First-principles data

We ran rev-vdW-DF2 on CH3(ads) on Ir(211) (1.09 nm² cell) and found that its WF at 0.9 per nm² is 5.17 eV, its Bader net charge per adsorbed species (mean) at 0.9/nm² is -0.14 e, its WF at 3.7 per nm² is 4.64 eV, its Bader net charge per adsorbed species (mean) at 3.7/nm² is -0.15 e, its WF at 5.5 per nm² is 4.60 eV and its Bader net charge per adsorbed species (mean) at 5.5/nm² is -0.15 e. We ran r²SCAN on an unsupported nanowire of diameter 0.61 nm with its axis along [111], made of W (tungsten) [Im-3m] (5 atoms per repeat) (remark: this method missed its lab check on elements' work functions) and found that its work function Φ is 4.30 eV. When molybdenum (110) surface, bare before adsorption, with 28.6 × 10¹⁴ F atoms/cm² adsorbed (0.84 nm² cell) is calculated with RPBE//r2SCAN+rVV10 (remark: a rebuilt layer, which a real surface needn't reach; r2SCAN+rVV10 missed its lab check on level shifts), the Φ is 6.47 eV and the work function change upon surface modification is 2.09 eV. When pseudomorphic Ta on bare TiN(100) (2 monolayers) is calculated with r2SCAN+rVV10, the Φ is 4.76 eV, the min. distance, first deposited layer to substrate nitrogen atoms is 2.14 Å, the q_Bader per atom (first layer) is 0.36 e, the unsigned Hirshfeld spin moment per atom in the outermost layer is 0.00 μ_B and the surface-layer d-band centre with respect to the Fermi level is 0.95 eV. We ran r2SCAN+rVV10 on a rearranged form of bare C54-TiSi2(001) (1.57 nm² cell) and found that its Φ is 4.50 eV. When pseudomorphic Ta on monolayer MoS2 (3 monolayers) is calculated with r2SCAN+rVV10, the Φ is 4.55 eV, the min. distance, first deposited layer to substrate sulfur atoms is 2.46 Å, the q_Bader per atom (first layer) is 0.63 e, the unsigned Hirshfeld spin moment per atom in the outermost layer is 0.56 μ_B and the surface-layer d-band centre with respect to the Fermi level is 1.21 eV. We ran rev-vdW-DF2 on an adlayer of atomic F on Co(0001) (0.85 nm² cell) and found that its WF at 1.2 per nm² is 5.33 eV, its Bader net charge per adsorbed species (mean) at 1.2/nm² is -0.68 e, its WF at 4.7 per nm² is 5.74 eV, its Bader net charge per adsorbed species (mean) at 4.7/nm² is -0.67 e, its WF at 7.1 per nm² is 6.06 eV and its Bader net charge per adsorbed species (mean) at 7.1/nm² is -0.66 e. When an adlayer of CN on Si-terminated tetragonal WSi2(112) (1.24 nm² cell) is calculated with rev-vdW-DF2, the WF at 0.8 per nm² is 5.40 eV, the Bader net charge per adsorbed species (mean) at 0.8/nm² is -0.86 e, the WF at 3.2 per nm² is 6.81 eV and the Bader net charge per adsorbed species (mean) at 3.2/nm² is -0.91 e. When an overlayer of (CH3)3CN on the Si-terminated hexagonal MoSi2(10-11) surface (1.78 nm² cell) is calculated with rev-vdW-DF2 (remark: the surface itself rearranges), the WF at 5.6 per nm² is 2.29 eV and the Bader net charge per adsorbed species (mean) at 5.6/nm² is -1.53 e. We ran RPBE on rescaled r2SCAN geometries on a freestanding 0.67 nm thick membrane with (010) surface orientation, made of NiSi (nickel monosilicide) [Pnma] (4 atomic layers) (remark: this method missed its lab check on elements' work functions) and found that its work function Φ is 4.63 eV. When an unsupported nanowire of diameter 0.43 nm with its axis along [2-1-10], made of TaN (tantalum nitride) [P-6m2] (4 atoms per repeat, as Ta2N2) is calculated with RPBE on rescaled r2SCAN geometries (remark: this method missed its lab check on elements' work functions), the work function Φ is 4.09 eV. When a freestanding 0.67 nm thick membrane with (110) surface orientation, made of Rh (rhodium metal) [Fm-3m] (5 atomic layers, with 9.8 H atoms/nm² adsorbed in an ordered layer on the top face) is calculated with RPBE on rescaled r2SCAN geometries (remark: this method missed its lab check on elements' work functions), the (Φ_top + Φ_bottom)/2 is 4.47 eV. When I adsorbed on clean RuAl(110), coverage 12.0 nm⁻² (1.00 nm² cell) is calculated with rev-vdW-DF2//r2SCAN+rVV10 (remark: a rebuilt layer, which a real surface needn't reach; r2SCAN+rVV10 missed its lab check on level shifts; r2SCAN+rVV10's magnetism here may be an artefact), the Φ is 5.56 eV and the work function change upon surface modification is 0.63 eV. When a freestanding 1.11 nm thick membrane with (110) surface orientation, made of Pt (platinum) [Fm-3m] (8 atomic layers) is calculated with GGA-PBEsol (remark: this method missed its lab check on elements' work functions), the work function Φ is 5.40 eV. We ran rev-vdW-DF2 on an overlayer of CH on Si-terminated NbSi2(10-12) (1.53 nm² cell) and found that its WF at 0.7 per nm² is 4.88 eV, its Bader net charge per adsorbed species (mean) at 0.7/nm² is -1.71 e, its WF at 2.0 per nm² is 4.74 eV, its Bader net charge per adsorbed species (mean) at 2.0/nm² is -1.74 e, its WF at 3.9 per nm² is 4.51 eV and its Bader net charge per adsorbed species (mean) at 3.9/nm² is -1.61 e. When aluminum (110) surface, bare before adsorption, with 8.9 × 10¹⁴ I atoms/cm² adsorbed (0.90 nm² cell) is calculated with rev-vdW-DF2//r2SCAN+rVV10 (remark: a rebuilt layer, which a real surface needn't reach; r2SCAN+rVV10 missed its lab check on level shifts), the Φ is 5.38 eV and the work function change upon surface modification is 1.12 eV. We ran r2SCAN+rVV10 on single sodium atom on free-standing graphene with a C monovacancy under a 2% biaxial tensile strain (where it lands, in a periodic sheet of 71 atoms) and found that its work function on the adatom side of the sheet is 3.64 eV. When P/RuSi(110) with mixed Ru/Si termination (CsCl-type) (0.97 nm² cell) is calculated with rev-vdW-DF2 (remark: lies above a mixture of thinner and denser layers in rev-vdW-DF2), the WF at 12.3 per nm² is 4.73 eV and the Bader net charge per adsorbed species (mean) at 12.3/nm² is -0.23 e. When a freestanding 0.47 nm thick membrane with (110) surface orientation, made of Ta (tantalum) [Im-3m] (2 atomic layers) is calculated with PBEsol on rescaled r2SCAN geometries (remark: this method missed its lab check on elements' work functions), the work function Φ is 4.69 eV. When an overlayer of CH3C on Si-terminated Mo5Si3(110) (1.01 nm² cell) is calculated with rev-vdW-DF2, the WF at 9.9 per nm² is 3.65 eV and the Bader net charge per adsorbed species (mean) at 9.9/nm² is -1.35 e. When an overlayer of CH on Si-terminated TaSi2(10-12) (1.53 nm² cell) is calculated with rev-vdW-DF2, the WF at 0.7 per nm² is 4.86 eV, the Bader net charge per adsorbed species (mean) at 0.7/nm² is -1.72 e, the WF at 2.0 per nm² is 4.72 eV, the Bader net charge per adsorbed species (mean) at 2.0/nm² is -1.64 e, the WF at 3.9 per nm² is 4.46 eV and the Bader net charge per adsorbed species (mean) at 3.9/nm² is -1.60 e. When CH3 adsorbed on Hf/N-terminated HfN(100) (1.03 nm² cell) is calculated with rev-vdW-DF2, the WF at 1.0 per nm² is 3.26 eV, the Bader net charge per adsorbed species (mean) at 1.0/nm² is -0.63 e, the WF at 2.9 per nm² is 3.98 eV, the Bader net charge per adsorbed species (mean) at 2.9/nm² is -0.60 e, the WF at 4.9 per nm² is 4.55 eV and the Bader net charge per adsorbed species (mean) at 4.9/nm² is -0.57 e. When pseudomorphic Ti on bare TiN(100) (1 monolayer) is calculated with r2SCAN+rVV10, the Φ is 3.97 eV, the min. distance, first deposited layer to substrate nitrogen atoms is 1.99 Å, the q_Bader per atom (first layer) is 0.43 e, the unsigned Hirshfeld spin moment per atom in the outermost layer is 1.11 μ_B and the surface-layer d-band centre with respect to the Fermi level is 1.07 eV. When NH adsorbed on Al/Ir-terminated IrAl(110) (1.02 nm² cell) is calculated with rev-vdW-DF2, the WF at 1.0 per nm² is 4.89 eV, the Bader net charge per adsorbed species (mean) at 1.0/nm² is -1.26 e, the WF at 3.9 per nm² is 4.27 eV, the Bader net charge per adsorbed species (mean) at 3.9/nm² is -1.30 e, the WF at 5.9 per nm² is 3.79 eV and the Bader net charge per adsorbed species (mean) at 5.9/nm² is -1.28 e. When an Ru adatom on suspended graphene with a double vacancy in which 4 of the edge carbons are substituted by N (where it lands, in a periodic sheet of 70 atoms) is calculated with r2SCAN+rVV10, the work function on the adatom side of the sheet is 4.12 eV. When tungsten adatom on freestanding polycrystalline-type graphene with a 21.8° tilt grain boundary of pentagon-heptagon (5-7) dislocations (where it lands, in a periodic sheet of 96 atoms) is calculated with r2SCAN+rVV10, the work function on the adatom side of the sheet is 4.24 eV. We ran RPBE//r2SCAN+rVV10 on bare TiN(111), ending in Ti (0.93 nm² cell) (remark: its electronic state is in doubt) and found that its Φ is 4.35 eV. We ran rev-vdW-DF2 on an adlayer of Me-amd on Sc/Si-terminated ScSi(010) (axes c < a < b) (1.6 nm² cell, Me-amd: N,N'-dimethylacetamidinate) and found that its WF at 2.5 per nm² is 2.17 eV, its Bader net charge per adsorbed species (mean) at 2.5/nm² is -0.76 e, its WF at 3.1 per nm² is 2.09 eV, its Bader net charge per adsorbed species (mean) at 3.1/nm² is -0.76 e, its WF at 3.8 per nm² is 2.13 eV and its Bader net charge per adsorbed species (mean) at 3.8/nm² is -0.75 e. When a free-standing 1.05 nm thick (110) film of RhAl [Pm-3m] (5 atomic layers, with 8 H atoms/nm² adsorbed in an ordered layer on the top face) is calculated with r²SCAN (remark: this method missed its lab check on elements' work functions), the (Φ_top + Φ_bottom)/2 is 4.89 eV. We ran r²SCAN on a freestanding 1.17 nm thick membrane with (10-10) surface orientation, made of Ru (ruthenium) [P63/mmc] (10 atomic layers, both faces Ru-terminated and cut 0.78 Å above the next layer, with 8.7 N atoms/nm² adsorbed in an ordered layer on the top face) (remark: this method missed its lab check on elements' work functions; magnetic here, unlike the bulk, perhaps spuriously) and found that its (Φ_top + Φ_bottom)/2 is 5.26 eV. We ran r²SCAN on a freestanding 1.75 nm thick membrane with (0001) surface orientation, made of MoP (molybdenum phosphide) [P-6m2] (11 atomic layers, both faces Mo-terminated, with 5.5 N atoms/nm² adsorbed in an ordered layer on the top face) (remark: this method missed its lab check on elements' work functions) and found that its (Φ_top + Φ_bottom)/2 is 4.49 eV. When pseudomorphic Cu on Pt(110) (2 monolayers) is calculated with r2SCAN+rVV10 (remark: the slab's magnetism may be an artefact), the Φ is 4.22 eV, the min. distance, first deposited layer to substrate platinum atoms is 2.67 Å, the q_Bader per atom (first layer) is 0.22 e, the unsigned Hirshfeld spin moment per atom in the outermost layer is 0.02 μ_B and the surface-layer d-band centre with respect to the Fermi level is -2.09 eV.